CoPdNi (space group P3m1) by MACE-MPA-0 (machine-learned potential) -> bulk modulus B 188 GPa
wurtzite magnesium telluride (space group #186), (11-20) biaxial strain, ε = +1% by HSE03 -> calculated bandgap 2.98 eV [lab value: unstrained MgTe (β, wurtzite, P63mc): band gap = 3.49 eV (direct)]
P (phosphorus), two-dimensional (2D) nanosheet, both in-plane lattice constants changed by +1.6% by vdW-DF-C09 (remark: without LO-TO splitting) -> highest Γ-point phonon frequency 450 cm-1
ordered CdS$_{0.5}$Se$_{0.5}$, two-dimensional (2D) nanosheet by HSE03 (remark: doubtful) -> CBM depth below vacuum 4.42 eV
Nb$_{6}$O$_{21}$Ti$_{2}$V (space group #8) by PBE+U -> total magnetic moment per atom 0.03 Bohr magnetons per atom
ordered Ta$_{0.5}$Nb$_{0.5}$PO$_{5}$ (space group #6) by r²SCAN (remark: doubtful) -> electron band mass 6.43 mₑ
ordered Mg$_{0.25}$Cd$_{0.25}$Zn$_{0.5}$O (space group #8) by MACE-MPA-0 (machine-learned potential) -> formation energy per atom -1.74 eV atom⁻¹
ordered Ca$_{0.5}$Sr$_{0.5}$TaO$_{3}$ (space group #123) by GGA-PBE -> density of states within about 0.2 eV of the Fermi energy 0.240 states/eV per atom
ordered Hf$_{0.25}$Zr$_{0.5}$Ti$_{0.25}$N (space group #25), +2% axial strain in the [100] direction by r²SCAN -> density of states within about 0.2 eV of the Fermi energy 0.276 states/eV per atom, strain energy per atom 5.982 meV per atom, longitudinal stress in uniaxial tension (+) or compression (−) 8.562 GPa
CNZr$_{2}$ (space group #123), +1.5% axial strain in the [001] direction by MACE-MPA-0 (machine-learned potential) -> frequency of the lowest Γ-point optical mode (negative values denote imaginary frequencies) 173.2 cm-1
CuGaO$_{6}$Ti$_{2}$ (space group #146), +1.6% axial strain in the [1-100] direction by GGA-PBE -> strain energy per atom 1.510 meV per atom, longitudinal stress in uniaxial tension (+) or compression (−) 2.983 GPa
NbO$_{3}$Sn (space group #221) by GGA-PBEsol -> theoretical density 6.626 g/cc, mean nearest-neighbour distance 2.178 Å, unit-cell edge length a 4.022 Å, ⟨d$_{NN}$⟩ (Nb site, 6-fold coordination) 2.011 Å